Calculated properties

| Compound | Symmetry | Case | Theory | Remark | Result | observed |
|---|---|---|---|---|---|---|
| CBrAs | R3m | - | HSE06+D3 | - | crystal density 2.736 g/cm³; average nearest-neighbor distance 1.698 Å; length of lattice vector a 6.983 Å; lattice parameter c 7.195 Å; average As-site bond length (first coordination sphere) 1.656 Å | - |
| iridium nickel germanide (IrNi2Ge4) | R-3m | - | DFT-r2SCAN | - | crystal density 9.415 g/cm³; average nearest-neighbor distance 2.437 Å; length of lattice vector a 3.774 Å; lattice parameter c 25.75 Å; avg. NN distance at the Ir site (8 neighbors) 2.539 Å | - |
| Ti-Ir compound Ti3Ir | Fm-3m | - | DFT-r2SCAN | not the ground state | crystal density 8.888 g/cm³; average nearest-neighbor distance 2.731 Å; length of lattice vector a 6.308 Å; min. NN distance for Ir 2.731 Å | - |
| In2CuAuSe2Te2 | C2 | - | DFT-r2SCAN | - | crystal density 6.496 g/cm³; average nearest-neighbor distance 2.554 Å; length of lattice vector a 8.652 Å; b 12.26 Å; lattice parameter c 6.120 Å; ∠(a, c) of the conventional cell 134.7 ° | - |
| chromium iridium arsenide (CrIr5As) | P4/mmm | - | DFT-PBEsol | - | crystal density 17.76 g/cm³; average nearest-neighbor distance 2.548 Å; length of lattice vector a 3.862 Å; lattice parameter c 6.819 Å; average Ir-site bond length (first coordination sphere) 2.657 Å | - |
| indium yttrium oxide (InYO2) | Pmmm | - | DFT-r2SCAN | - | crystal density 6.740 g/cm³; average nearest-neighbor distance 2.438 Å; length of lattice vector a 2.988 Å; b 3.021 Å; lattice parameter c 6.434 Å; avg. NN distance at the O site (7 neighbors) 2.456 Å | - |
| antiperovskite SnBa3O | - | -3% biaxial strain in the (001) plane | DFT-r2SCAN | - | crystal density 5.785 g/cm³; average nearest-neighbor distance 2.899 Å; shortest O nearest-neighbour distance 2.651 Å; maximum distance from O to its first-shell neighbors 2.790 Å; relative change in the (001) interplanar spacing 2.077 % | - |
| simple hexagonal elemental silicon | P6/mmm | - | DFT-r2SCAN | - | crystal density 3.116 g/cm³; average nearest-neighbor distance 2.450 Å; length of lattice vector a 2.656 Å; lattice parameter c 2.450 Å; avg. NN distance at the Si site (8 neighbors) 2.605 Å | Si (Fd-3m): density = 2.3 g/cm³ (298 K, rounded value) |
| Cs3SF | Pm-3m | - | DFT-HSE06 | - | crystal density 4.081 g/cm³; average nearest-neighbor distance 3.074 Å; length of lattice vector a 5.678 Å; avg. NN distance at the Cs site (2 neighbors) 2.839 Å | - |
| GeF2O3S2 | P3121 | - | r2SCAN+D3(BJ) | - | crystal density 2.628 g/cm³; average nearest-neighbor distance 1.619 Å; length of lattice vector a 6.638 Å; lattice parameter c 11.06 Å; avg. NN distance at the Ge site (2 neighbors) 1.746 Å | - |
| HgCu2GeSe3Te | Amm2 | - | DFT-r2SCAN | - | crystal density 6.454 g/cm³; average nearest-neighbor distance 2.469 Å; length of lattice vector a 8.371 Å; b 8.330 Å; lattice parameter c 11.29 Å | - |
| RbMnS2 | I-4m2 | - | DFT-PBEsol | not the ground state | crystal density 3.618 g/cm³; average nearest-neighbor distance 2.542 Å; length of lattice vector a 3.737 Å; lattice parameter c 13.45 Å; avg. NN distance at the S site (2 neighbors) 2.270 Å | - |
| Sn5SSe5Te4 | P3m1 | - | r2SCAN+D3(BJ) | - | crystal density 5.980 g/cm³; average nearest-neighbor distance 2.785 Å; length of lattice vector a 3.918 Å; lattice parameter c 31.97 Å; avg. NN distance at the Sn site (6 neighbors) 2.798 Å | - |
| Nb2GeSe2 | R-3m | - | r2SCAN+D3(BJ) | - | crystal density 6.725 g/cm³; average nearest-neighbor distance 2.588 Å; length of lattice vector a 3.625 Å; lattice parameter c 27.11 Å; avg. NN distance at the Ge site (6 neighbors) 2.554 Å | - |
| Al3InBP5 | R3m | - | DFT-r2SCAN | - | crystal density 3.036 g/cm³; average nearest-neighbor distance 2.273 Å; length of lattice vector a 3.809 Å; lattice parameter c 47.21 Å; average P-site bond length (first coordination sphere) 2.344 Å | - |
| Ti-Zr-Cr compound TiZrCr | Imma | - | DFT-r2SCAN | - | crystal density 6.274 g/cm³; average nearest-neighbor distance 2.667 Å; length of lattice vector a 4.908 Å; b 5.696 Å; lattice parameter c 7.236 Å; avg. NN distance at the Zr site (16 neighbors) 3.111 Å | - |